Simulation summary

| Compound | Symmetry | Method | Volume [Å³ per atom] |
|---|---|---|---|
| BaSrSi | Pnma | r²SCAN | 36.2 |